Relaxed structures from a DFT study of Fe on Si's site at the 90° Shockley partial in Si (Fd-3m)

They can include metastable forms and reference structures, such as a clean host or a free molecule. Learned potentials proposed many of the starting structures, and made any amorphous part.

The defect in the dipole's cell (FeSi575, charge +2, net moment 2 μB), relaxed in r2SCAN:
576
Lattice="18.8433 -18.9121 -0.0004 21.0148 18.9121 -0.0003 0 0 15.3992" pbc="T T T"
Si 16.437 -12.999 0.043
Si 23.076 -12.993 0.045
Si 18.656 -12.211 0.037
Si 25.252 -12.159 0.037
Si 11.925 -9.855 0.03
Si 9.708 -5.79 0.046
Si 30.71 5.788 0.045
Si 32.939 6.656 0.046
Si 26.258 9.06 0.001
Si 28.497 9.857 0.032
Si 15.153 12.204 0.004
Si 21.757 12.213 0.035
Si 17.337 13.01 0.029
Si 23.973 12.998 0.046
Si 20.998 -16.154 0.099
Si 16.528 -15.362 0.081
Si 7.478 -6.656 0.051
Si 9.698 -3.374 0.067
Si 31.774 -2.853 0.109
Si 5.07 -2.75 0.107
Si 37.865 -0.398 0.147
Si 35.322 2.744 0.087
Si 8.646 2.896 0.129
Si 30.711 3.368 0.064
Si 4.337 3.565 0.101
Si 17.228 15.364 0.083
Si 23.87 15.359 0.088
Si 19.409 16.165 0.086
Si 2.475 0.4 0.187
Si 35.563 0.377 0.171
Si 4.734 -0.395 0.259
Si 31.284 -0.586 0.545
Si 9.09 0.618 0.532
Si 11.362 0.627 1.422
Si 29.045 -0.62 1.498
Si 15.749 -0.396 1.689
Si 24.647 0.415 1.739
Si 26.365 -5.929 1.848
Si 26.424 -3.593 1.819
Si 13.151 -3.476 1.822
Si 19.9 -3.541 1.83
Si 28.634 -2.905 1.801
Si 15.451 -2.743 1.818
Si 22.134 -2.736 1.824
Si 22.399 -0.383 1.775
Si 18.013 0.393 1.753
Si 18.288 2.744 1.813
Si 24.964 2.76 1.837
Si 11.775 2.91 1.78
Si 20.524 3.547 1.827
Si 13.99 3.598 1.797
Si 14.051 5.938 1.837
Si 15.288 -9.841 1.927
Si 21.939 -9.847 1.918
Si 28.518 -9.797 1.865
Si 17.52 -9.058 1.916
Si 24.136 -9.042 1.908
Si 30.739 -6.786 1.861
Si 17.557 -6.692 1.875
Si 24.159 -6.697 1.87
Si 32.916 -5.971 1.95
Si 13.085 -5.857 1.877
Si 19.789 -5.903 1.868
Si 27.257 3.507 1.856
Si 20.634 5.909 1.866
Si 27.332 5.881 1.895
Si 16.256 6.711 1.855
Si 22.866 6.699 1.877
Si 9.684 6.799 1.859
Si 16.276 9.06 1.889
Si 22.902 9.065 1.916
Si 11.904 9.81 1.863
Si 25.133 9.849 1.93
Si 18.477 9.855 1.909
Si 18.438 12.212 1.948
Si 17.672 -16.146 2.012
Si 19.878 -15.357 2.013
Si 13.082 -13.019 1.977
Si 19.772 -12.998 1.968
Si 15.309 -12.213 1.963
Si 21.974 -12.205 1.962
Si 10.814 -9.028 1.957
Si 10.828 -6.623 1.959
Si 6.323 -5.889 1.981
Si 32.853 -3.64 2.012
Si 6.248 -3.516 2.018
Si 34.984 -2.754 2.023
Si 8.47 -2.651 2.028
Si 31.946 2.662 2.028
Si 5.434 2.766 2.037
Si 34.169 3.522 2.009
Si 7.566 3.659 2.041
Si 7.503 5.991 1.968
Si 29.594 6.628 1.96
Si 29.61 9.033 1.959
Si 25.111 12.22 1.965
Si 20.639 13.005 1.961
Si 20.527 15.364 2.004
Si 22.729 16.152 2.016
Si 1.378 -0.402 2.09
Si 38.969 0.401 2.069
Si 34.596 -0.409 2.181
Si 5.805 0.419 2.205
Si 8.086 -0.314 2.391
Si 32.323 0.331 2.388
Si 12.377 -0.306 3.418
Si 28.041 0.32 3.476
Si 25.75 -0.393 3.622
Si 14.674 0.406 3.592
Si 29.647 -3.745 3.743
Si 25.422 -2.738 3.733
Si 12.028 -2.648 3.74
Si 19.081 -0.398 3.693
Si 21.332 0.41 3.704
Si 14.998 2.752 3.717
Si 17.22 3.539 3.739
Si 10.771 3.756 3.731
Si 18.632 -9.842 3.847
Si 25.221 -9.826 3.838
Si 14.166 -9.051 3.848
Si 20.848 -9.051 3.838
Si 27.42 -9.05 3.791
Si 14.197 -6.669 3.808
Si 20.882 -6.689 3.798
Si 27.424 -6.73 3.776
Si 29.644 -6.05 3.773
Si 16.451 -5.904 3.796
Si 23.096 -5.887 3.789
Si 16.553 -3.539 3.751
Si 23.202 -3.528 3.753
Si 18.813 -2.752 3.751
Si 28.394 2.665 3.759
Si 21.607 2.763 3.755
Si 23.865 3.555 3.764
Si 17.323 5.9 3.778
Si 23.971 5.918 3.803
Si 10.776 6.061 3.773
Si 12.997 6.739 3.769
Si 19.54 6.696 3.793
Si 26.222 6.689 3.82
Si 13.001 9.059 3.789
Si 19.573 9.058 3.83
Si 15.2 9.835 3.824
Si 21.788 9.849 3.844
Si 20.995 -16.154 3.946
Si 16.548 -15.351 3.934
Si 16.446 -12.989 3.894
Si 23.074 -12.994 3.894
Si 18.663 -12.205 3.888
Si 25.25 -12.161 3.886
Si 11.927 -9.85 3.882
Si 7.479 -6.657 3.902
Si 9.709 -5.79 3.897
Si 9.698 -3.374 3.917
Si 35.348 2.76 3.945
Si 30.724 3.386 3.921
Si 4.335 3.563 3.949
Si 30.714 5.799 3.899
Si 32.945 6.663 3.898
Si 26.256 9.066 3.855
Si 28.497 9.856 3.885
Si 15.171 12.169 3.866
Si 21.756 12.213 3.881
Si 17.347 13.001 3.881
Si 23.973 12.998 3.894
Si 17.243 15.355 3.933
Si 23.871 15.36 3.934
Si 19.423 16.162 3.94
Si 31.776 -2.879 3.952
Si 5.07 -2.749 3.953
Si 37.939 -0.393 4.023
Si 2.466 0.399 4.022
Si 8.645 2.894 3.979
Si 4.728 -0.395 4.099
Si 35.685 0.405 4.073
Si 31.331 -0.605 4.375
Si 9.088 0.616 4.383
Si 29.076 -0.61 5.318
Si 11.359 0.626 5.273
Si 15.749 -0.396 5.545
Si 28.65 -2.894 5.643
Si 22.425 -0.383 5.619
Si 18.013 0.395 5.614
Si 24.687 0.408 5.572
Si 11.774 2.909 5.631
Si 13.989 3.597 5.65
Si 28.518 -9.799 5.714
Si 30.739 -6.786 5.707
Si 17.558 -6.691 5.726
Si 24.164 -6.692 5.719
Si 13.085 -5.857 5.729
Si 19.791 -5.901 5.719
Si 26.37 -5.922 5.695
Si 26.436 -3.583 5.662
Si 13.151 -3.475 5.674
Si 19.903 -3.538 5.681
Si 15.451 -2.743 5.67
Si 22.138 -2.734 5.674
Si 18.286 2.747 5.666
Si 24.977 2.755 5.681
Si 20.522 3.549 5.683
Si 27.274 3.492 5.688
Si 14.051 5.938 5.692
Si 20.632 5.911 5.719
Si 27.338 5.87 5.737
Si 16.259 6.702 5.709
Si 22.864 6.701 5.732
Si 9.682 6.798 5.708
Si 16.283 9.047 5.746
Si 11.903 9.81 5.711
Si 13.086 -13.017 5.828
Si 19.777 -12.993 5.82
Si 15.313 -12.211 5.815
Si 21.978 -12.201 5.813
Si 15.29 -9.839 5.778
Si 21.942 -9.844 5.768
Si 17.522 -9.056 5.767
Si 10.814 -9.028 5.809
Si 24.14 -9.038 5.758
Si 10.828 -6.623 5.81
Si 32.923 -5.985 5.795
Si 6.321 -5.885 5.83
Si 7.502 5.989 5.819
Si 29.598 6.625 5.816
Si 29.611 9.031 5.812
Si 22.9 9.067 5.768
Si 18.482 9.849 5.759
Si 25.131 9.852 5.783
Si 18.449 12.205 5.798
Si 25.108 12.223 5.817
Si 20.647 13 5.812
Si 17.686 -16.142 5.867
Si 19.889 -15.352 5.866
Si 32.865 -3.655 5.851
Si 6.245 -3.513 5.868
Si 34.996 -2.761 5.866
Si 8.468 -2.65 5.878
Si 1.413 -0.4 5.949
Si 39.026 0.411 5.936
Si 31.958 2.656 5.877
Si 5.43 2.765 5.886
Si 34.178 3.523 5.862
Si 7.563 3.657 5.89
Si 20.54 15.359 5.855
Si 22.74 16.151 5.868
Si 34.634 -0.413 6.023
Si 5.794 0.417 6.053
Si 8.079 -0.314 6.24
Si 32.363 0.322 6.215
Si 12.373 -0.307 7.268
Si 28.075 0.331 7.318
Si 14.667 0.405 7.442
Si 19.103 -0.398 7.546
Si 25.782 -0.39 7.469
Si 27.422 -9.046 7.64
Si 20.887 -6.686 7.649
Si 27.428 -6.727 7.623
Si 29.647 -6.046 7.62
Si 16.452 -5.904 7.646
Si 23.102 -5.883 7.639
Si 29.66 -3.743 7.585
Si 16.556 -3.538 7.602
Si 23.211 -3.523 7.601
Si 18.819 -2.75 7.603
Si 25.432 -2.732 7.578
Si 12.026 -2.649 7.59
Si 21.368 0.406 7.56
Si 14.996 2.749 7.568
Si 28.404 2.67 7.604
Si 21.617 2.761 7.605
Si 17.218 3.539 7.593
Si 23.877 3.545 7.613
Si 10.77 3.759 7.581
Si 17.324 5.898 7.634
Si 10.775 6.064 7.624
Si 12.995 6.747 7.621
Si 19.539 6.698 7.646
Si 12.998 9.071 7.644
Si 16.449 -12.99 7.745
Si 23.076 -12.992 7.746
Si 18.666 -12.204 7.74
Si 25.252 -12.159 7.737
Si 11.928 -9.853 7.732
Si 18.635 -9.841 7.698
Si 25.223 -9.823 7.688
Si 14.166 -9.052 7.699
Si 20.851 -9.048 7.689
Si 7.476 -6.652 7.75
Si 14.198 -6.669 7.659
Si 9.707 -5.788 7.746
Si 23.975 5.911 7.653
Si 26.227 6.679 7.666
Si 32.946 6.658 7.75
Si 19.574 9.059 7.684
Si 26.257 9.061 7.703
Si 15.202 9.832 7.674
Si 21.788 9.851 7.697
Si 28.495 9.862 7.731
Si 15.178 12.165 7.712
Si 21.757 12.213 7.736
Si 17.355 12.993 7.726
Si 23.973 12.999 7.747
Si 20.998 -16.153 7.801
Si 16.552 -15.351 7.787
Si 9.697 -3.373 7.767
Si 31.795 -2.896 7.783
Si 5.07 -2.749 7.808
Si 35.355 2.753 7.796
Si 8.643 2.896 7.829
Si 30.738 3.359 7.782
Si 4.337 3.565 7.802
Si 30.721 5.784 7.753
Si 17.26 15.344 7.771
Si 23.87 15.361 7.79
Si 19.434 16.159 7.785
Si 37.965 -0.394 7.865
Si 2.473 0.4 7.89
Si 35.721 0.402 7.91
Si 4.732 -0.394 7.96
Si 31.397 -0.619 8.205
Si 9.084 0.618 8.232
Si 29.148 -0.605 9.149
Si 11.356 0.626 9.122
Si 15.748 -0.397 9.39
Si 24.754 0.398 9.446
Si 26.378 -5.913 9.543
Si 26.448 -3.576 9.506
Si 13.15 -3.476 9.523
Si 19.911 -3.538 9.532
Si 28.66 -2.873 9.479
Si 15.45 -2.743 9.519
Si 22.151 -2.733 9.526
Si 22.466 -0.385 9.482
Si 18.011 0.394 9.456
Si 18.289 2.745 9.515
Si 24.989 2.752 9.534
Si 11.773 2.909 9.48
Si 20.524 3.549 9.529
Si 27.283 3.486 9.539
Si 13.987 3.597 9.499
Si 14.051 5.937 9.54
Si 15.286 -9.848 9.628
Si 21.945 -9.842 9.619
Si 28.52 -9.789 9.565
Si 17.519 -9.061 9.617
Si 24.143 -9.033 9.608
Si 30.738 -6.761 9.565
Si 17.559 -6.693 9.576
Si 24.172 -6.687 9.569
Si 32.931 -5.993 9.642
Si 13.085 -5.856 9.578
Si 19.793 -5.901 9.569
Si 20.634 5.91 9.568
Si 27.342 5.867 9.587
Si 16.257 6.706 9.562
Si 22.866 6.7 9.579
Si 9.684 6.805 9.56
Si 16.28 9.053 9.601
Si 22.902 9.065 9.618
Si 11.901 9.829 9.568
Si 25.132 9.849 9.631
Si 18.48 9.852 9.612
Si 17.681 -16.146 9.722
Si 19.885 -15.354 9.719
Si 13.077 -13.041 9.677
Si 19.777 -12.995 9.672
Si 15.305 -12.224 9.665
Si 21.978 -12.199 9.664
Si 10.814 -9.026 9.657
Si 10.828 -6.621 9.659
Si 6.322 -5.887 9.682
Si 32.88 -3.667 9.685
Si 6.246 -3.514 9.72
Si 35.016 -2.776 9.699
Si 8.468 -2.65 9.729
Si 31.954 2.573 9.745
Si 5.434 2.768 9.738
Si 34.165 3.487 9.713
Si 7.566 3.662 9.742
Si 7.505 5.994 9.669
Si 29.595 6.638 9.653
Si 29.609 9.04 9.655
Si 18.444 12.208 9.654
Si 25.109 12.221 9.667
Si 20.643 13.002 9.666
Si 20.533 15.361 9.711
Si 22.734 16.152 9.723
Si 1.398 -0.399 9.812
Si 34.681 -0.43 9.844
Si 39 0.404 9.807
Si 5.801 0.42 9.909
Si 8.082 -0.313 10.092
Si 32.416 0.192 10.11
Si 12.374 -0.307 11.116
Si 28.242 0.313 11.216
Si 25.879 -0.412 11.345
Si 14.669 0.405 11.29
Si 29.705 -3.613 11.444
Si 16.556 -3.539 11.449
Si 18.817 -2.751 11.449
Si 25.457 -2.742 11.437
Si 12.027 -2.649 11.439
Si 19.093 -0.399 11.386
Si 21.352 0.407 11.391
Si 14.997 2.75 11.416
Si 17.219 3.539 11.441
Si 10.771 3.758 11.431
Si 18.632 -9.844 11.547
Si 25.238 -9.804 11.538
Si 14.166 -9.051 11.548
Si 20.849 -9.049 11.538
Si 27.439 -9.013 11.49
Si 14.198 -6.669 11.507
Si 20.889 -6.687 11.498
Si 27.456 -6.681 11.474
Si 29.676 -5.956 11.476
Si 16.452 -5.904 11.495
Si 23.106 -5.882 11.489
Si 23.223 -3.522 11.453
Si 28.424 2.677 11.456
Si 21.616 2.761 11.451
Si 23.877 3.548 11.457
Si 17.324 5.898 11.483
Si 23.975 5.913 11.5
Si 10.776 6.064 11.473
Si 12.996 6.744 11.468
Si 19.539 6.698 11.495
Si 26.227 6.68 11.513
Si 12.999 9.066 11.489
Si 19.573 9.059 11.534
Si 15.196 9.842 11.53
Si 21.789 9.85 11.546
Si 16.537 -15.362 11.639
Si 16.44 -12.999 11.596
Si 23.083 -12.984 11.595
Si 18.658 -12.208 11.59
Si 25.26 -12.144 11.587
Si 11.93 -9.85 11.579
Si 7.478 -6.655 11.601
Si 9.708 -5.789 11.596
Si 9.697 -3.373 11.617
Si 31.863 -2.726 11.557
Si 30.73 3.405 11.598
Si 30.718 5.812 11.583
Si 32.946 6.663 11.593
Si 26.258 9.061 11.552
Si 28.496 9.858 11.582
Si 15.166 12.18 11.576
Si 21.756 12.213 11.586
Si 17.346 12.999 11.584
Si 23.973 12.998 11.597
Si 17.239 15.349 11.634
Si 23.87 15.36 11.641
Si 19.418 16.159 11.644
Si 21.002 -16.15 11.652
Si 5.069 -2.749 11.658
Si 37.921 -0.398 11.742
Si 2.474 0.402 11.742
Si 35.338 2.733 11.651
Si 8.645 2.895 11.679
Si 4.34 3.57 11.652
Fe 30.946 -0.597 11.822
Si 4.732 -0.394 11.81
Si 35.649 0.374 11.798
Si 9.088 0.618 12.082
Si 11.359 0.626 12.972
Si 15.748 -0.397 13.238
Si 29.097 -0.538 13.274
Si 22.44 -0.386 13.304
Si 18.011 0.393 13.302
Si 24.714 0.402 13.252
Si 11.774 2.909 13.33
Si 13.989 3.597 13.348
Si 28.52 -9.789 13.412
Si 30.734 -6.765 13.401
Si 17.556 -6.697 13.425
Si 24.173 -6.686 13.42
Si 13.085 -5.857 13.427
Si 19.79 -5.904 13.416
Si 26.381 -5.911 13.401
Si 26.459 -3.573 13.376
Si 13.151 -3.476 13.372
Si 19.906 -3.541 13.377
Si 28.672 -2.848 13.382
Si 15.451 -2.743 13.367
Si 22.144 -2.735 13.369
Si 18.288 2.745 13.363
Si 24.983 2.751 13.377
Si 20.524 3.548 13.376
Si 27.278 3.489 13.385
Si 14.051 5.937 13.389
Si 20.634 5.91 13.416
Si 27.34 5.868 13.434
Si 16.257 6.706 13.41
Si 22.866 6.7 13.427
Si 9.684 6.806 13.407
Si 16.279 9.053 13.45
Si 11.902 9.826 13.405
Si 13.059 -13.051 13.524
Si 19.776 -12.995 13.519
Si 15.291 -12.232 13.513
Si 21.978 -12.199 13.513
Si 15.28 -9.854 13.477
Si 21.945 -9.842 13.467
Si 17.514 -9.065 13.466
Si 10.814 -9.028 13.506
Si 24.144 -9.032 13.458
Si 10.828 -6.623 13.508
Si 6.322 -5.887 13.531
Si 32.897 -5.925 13.478
Si 32.83 -3.569 13.528
Si 31.879 2.6 13.545
Si 7.505 5.995 13.518
Si 29.598 6.629 13.506
Si 29.61 9.033 13.508
Si 22.902 9.066 13.467
Si 25.133 9.849 13.48
Si 18.478 9.853 13.462
Si 18.441 12.21 13.505
Si 25.11 12.22 13.516
Si 20.642 13.001 13.516
Si 17.68 -16.147 13.569
Si 19.883 -15.354 13.567
Si 6.247 -3.515 13.569
Si 8.469 -2.65 13.578
Si 34.983 -2.749 13.56
Si 5.436 2.768 13.587
Si 34.126 3.473 13.554
Si 7.567 3.662 13.59
Si 20.529 15.359 13.561
Si 22.731 16.151 13.571
Si 1.398 -0.401 13.659
Si 34.418 -0.442 13.666
Si 39 0.404 13.652
Si 31.968 0.19 13.773
Si 5.803 0.42 13.757
Si 8.084 -0.314 13.942
Si 12.376 -0.307 14.966
Si 14.67 0.404 15.139
Si 27.953 0.363 15.116
Si 19.093 -0.399 15.232
Si 25.7 -0.395 15.2
Si 21.352 0.407 15.236
Si 27.422 -9.047 15.341
Si 20.881 -6.692 15.347
Si 27.427 -6.728 15.328
Si 29.647 -6.05 15.326
Si 16.45 -5.905 15.344
Si 23.096 -5.889 15.338
Si 29.659 -3.747 15.309
Si 16.555 -3.539 15.298
Si 23.201 -3.531 15.302
Si 18.817 -2.752 15.297
Si 25.421 -2.743 15.287
Si 12.027 -2.649 15.288
Si 14.998 2.749 15.265
Si 28.372 2.69 15.331
Si 21.614 2.761 15.299
Si 17.22 3.538 15.29
Si 23.874 3.548 15.304
Si 10.772 3.76 15.279
Si 17.324 5.897 15.331
Si 23.975 5.913 15.348
Si 10.777 6.066 15.321
Si 12.996 6.748 15.315
Si 19.54 6.697 15.343
Si 12.997 9.071 15.334
Si 18.629 -9.847 15.395
Si 25.223 -9.824 15.388
Si 14.163 -9.054 15.397
Si 20.846 -9.053 15.386
Si 14.197 -6.671 15.356
Si 26.227 6.68 15.363
Si 19.573 9.058 15.383
Si 21.789 9.85 15.395
Si 15.19 9.859 15.366
